Q: What does r2SCAN+U+rVV10 and HSE06 give for NH4FePO4·H2O (#7)?
A: The C44 is 15.0 GPa, the C55 is 20.7 GPa, the C66 is 22.6 GPa, the C15 is -10.0 GPa, the C25 is 0.8 GPa and the C35 is -1.4 GPa.

Task: estimate the r²SCAN result for Ni3P-type Ta3Ge (at 300 K) (remark: metallic, and in good metals electrons carry most of the heat; the lattice part leaves out scattering by electrons, so may be too high).
Answer: κL along a in a single 100 nm grain 2.5 W m⁻¹ K⁻¹, intragranular κ_lat along the b axis (grain size 100 nm) 2.5 W m⁻¹ K⁻¹ and intragrain lattice thermal conductivity along c for a grain size of 100 nm 4.8 W m⁻¹ K⁻¹

Q: What does PBEsol with spin–orbit coupling give for Sc2SbSe (#59)?
A: The plasma frequency is 3.3 eV, the root mean square electron velocity on the Fermi surface is 0.43 ×10⁶ m/s, the sum of the spin-up and spin-down DOS at the Fermi energy is 0.49 per eV per atom, the electron–phonon coupling constant λ is 0.23, the transport e-ph coupling strength (λtr) is 0.26 and the energy below which phonons contribute 50% of the transport coupling constant λtr is 24 meV.

Q: What does r2SCAN with spin–orbit coupling give for GaAl2P3 (#9)?
A: The intrinsic carrier density at 900 K is 8.9e+14 cm^-3.

Q: What does r2SCAN+rVV10 give for ZnInGeAs3 (Cm) (at 600 K)?
A: The κL along a in a single 100 nm grain is 3.1 W m⁻¹ K⁻¹, the intragranular κ_lat along the b axis (grain size 100 nm) is 4.1 W m⁻¹ K⁻¹ and the intragrain lattice thermal conductivity along c for a grain size of 100 nm is 3.0 W m⁻¹ K⁻¹.

Q: What does r²SCAN give for strontium pyrovanadate (#2)?
A: The frequency of the most intense IR-active phonon is 800 1/cm, the maximum IR mode intensity is 1412 km/mol, the summed IR intensity ΣI_IR is 8927 km/mol and the largest ωLO among the polar modes is 987 1/cm.

Task: estimate the r²SCAN result for Sr3Te4O11 (P-1).
Answer: total (electronic + ionic) dielectric constant 14.6

Q: What does r²SCAN give for Cs2S2O8 (P21/c)?
A: The ion-clamped dielectric constant is 2.34, the ionic dielectric constant ε_ion is 3.11, the refractive index is 1.53, the optical anisotropy Δn is 0.085, the normal-incidence reflectivity from ε∞ is 0.044 and the electronic polarisability is 16.3 Å³ per formula unit.

Q: What does r2SCAN+U give for BaYFe2O5 (#51)?
A: The net magnetization is 0.00 μB per atom.

Q: What does r²SCAN give for ordered TiGe1.5Si0.5 (#20) (at 300 K)?
A: The cubic anharmonic force as a percentage of the harmonic force at classical thermal displacements is 15, the four-phonon percentage of the total scattering rate of heat-carrying phonons is 4 and the 100 × κC/(κP + κC) is 2.

Task: estimate the r2SCAN+rVV10 and r2SCAN result for AlCl3 (C2/m).
Answer: Fröhlich α (electrons) 2.44, electron polaron binding energy Ep 124 meV, polaron effective mass m*p (electron) 1.6 m₀, hole–LO-phonon Fröhlich coupling αh 3.19, Eb (hole polaron) 163 meV and m_pol (holes) 3.3 m₀

Q: What does r2SCAN+rVV10 give for NH4CdCl3 (#62) (remark: has imaginary modes)?
A: The most imaginary phonon frequency is -171 1/cm, the highest lattice vibrational frequency is 3430 1/cm and the maximum longitudinal phonon frequency at the Gamma point is 3430 1/cm.